According to r2SCAN+rVV10, monoclinic SrBC₂ [#14] has a magnetic moment of 0.0 μB/atom.
At the r²SCAN level, monoclinic Cu<sub>2</sub>SiS<sub>3</sub> shows a density of 3.99 g/cm³, an energy above competing phases of 6 meV/atom and a cohesive energy of 4.10 eV/atom. When it is measured, the density is 3.63 g/cm³ (low-temperature).
At the PBEsol+DMFT at 600 K with a fixed double counting level, Cr<sub>3</sub>TaS<sub>8</sub> [P-6m2] (double counting: fixed, bands: pbesol, kelvin: 600) shows a magnetic ions' share of the states at the poorer edge of the gap by DMFT, taken as 0 if there is no gap or a wide band sets it of 0.00 %.
At the r²SCAN level, LaAg<sub>5</sub>In<sub>2</sub> [P2<sub>1</sub>/m] shows a volume of 21 Å³/atom.
According to r2SCAN+U, Ba<sub>2</sub>Mn<sub>2</sub>Fe<sub>7</sub>AlO<sub>16</sub> [P2] has a density of 4.87 g/cm³ and an energy above competing phases of 37 meV/atom.
According to r²SCAN, Y<sub>5</sub>Si<sub>2</sub> [Pmc2<sub>1</sub>] has a largest atomic moment of 0.18 μB, a magnetisation of 0.00 T, a size of the spin polarisation at Fermi level of 0.00 % and a lead of parallel spins over the best other order of -6 meV per magnetic atom.
According to r²SCAN, WRuIr<sub>2</sub>Pt [P2<sub>1</sub>/m] has a density of 19.81 g/cm³, an energy above competing phases of 98 meV/atom, a cohesive energy of 7.04 eV/atom and a states at Fermi level of 1.04 per eV per atom.
According to r²SCAN, RhVO<sub>4</sub> [Pnc2] has a magnetic moment of 0.0 μB/atom.
According to HSE, ordered Ta<sub>0.5</sub>Nb<sub>0.5</sub>O<sub>2</sub> [P2<sub>1</sub>] has a calculated least direct gap of 1.49 eV.
According to r2SCAN+rVV10, the (010) surface plane of SrMg<sub>2</sub>Se<sub>4</sub> [Immm] has an ionization potential of 5.0 eV.
At the r²SCAN level, ZrB<sub>8</sub> [Cm] shows a formation energy of -0.3 eV/atom.
At the r²SCAN level, HfCrP [Pnma] shows a volume of 15 Å³/atom.
According to r²SCAN, ordered Ta<sub>0.5</sub>Nb<sub>0.5</sub>N [P-6m2] has a magnetic moment of 0.0 μB/atom.
According to r²SCAN, NaCdOF [P4/mmm] has a density of 5.54 g/cm³ and a cohesive energy of 3.49 eV/atom.
At the r²SCAN level, Y<sub>2</sub>ScFe<sub>6</sub>Os<sub>3</sub>B<sub>6</sub> [R-3m] shows a shear modulus of 105 GPa and a Young's modulus of 268 GPa.
At the r2SCAN+U level, Ba2MnF7 [Immm] shows a largest atomic moment of 3.29 μB, a magnetisation of 0.00 T and a lead of parallel spins over the best other order of -33 meV per magnetic atom.
According to r²SCAN, LaVAl<sub>2</sub> [P-1] has a formation energy of -0.3 eV/atom.
At the r²SCAN level, Sc<sub>2</sub>TcO<sub>5</sub> [P-1] shows a calculated least direct gap of 1.49 eV.
At the r²SCAN level, ZrTa3B6 [Amm2] shows a magnetic moment of 0.0 μB/atom.
At the r²SCAN level, InSi<sub>3</sub>N<sub>5</sub> [Imm2] shows a magnetic moment of 0.0 μB/atom.
At the LDA against the same structure relaxed again level, β-B<sub>2</sub>O<sub>3</sub> (compare: structure) shows an energy in LDA above the lower structure in its try's report of -63 meV per atom.
According to r2SCAN+U+rVV10, CoSn<sub>2</sub>O<sub>2</sub>F<sub>3</sub> [P2<sub>1</sub>/c] has a formation energy of -2.0 eV/atom.
According to r²SCAN, Ta<sub>5</sub>Re<sub>2</sub>Os<sub>8</sub>Al<sub>5</sub> [I4/m] has a magnetic moment of 0.0 μB/atom.
At the r2SCAN+U level, CaMnO(SeO<sub>3</sub>) [P2<sub>1</sub>2<sub>1</sub>2<sub>1</sub>] shows a volume of 15 Å³/atom.
At the r²SCAN level, SrInRhO4 [P21/c] shows a calculated least direct gap of 1.72 eV.
At the r²SCAN level, LuZrFe8B2 [P6/mmm] shows a volume of 13 Å³/atom.
According to r2SCAN+U, KFe2Ge4O11(OH) [P-1] has a largest atomic moment of 3.97 μB, a magnetisation of 0.00 T and a lead of parallel spins over the best other order of -14.7 meV per magnetic atom.
According to r²SCAN, the (10-1) surface plane of Be<sub>2</sub>GaAl<sub>5</sub>Si<sub>2</sub>N<sub>10</sub> [P2<sub>1</sub>] has a surface energy of 1.9 J/m2.
At the HSE level, BaMn2N2 [I4/mmm] shows a formation energy of -0.5 eV/atom.
At the r²SCAN level, antiperovskite La3AlN [Pm-3m] shows an energy above competing phases of -65 meV/atom and a states at Fermi level of 0.46 per eV per atom.
At the r²SCAN level, Mo<sub>2</sub>Mn<sub>2</sub>CuAl<sub>2</sub>B<sub>2</sub> [Cmmm] shows a shear modulus of 110 GPa and a Young's modulus of 270 GPa.
According to r²SCAN, Sc<sub>6</sub>Ir<sub>2</sub>B [Immm] has a formation energy of -0.6 eV/atom.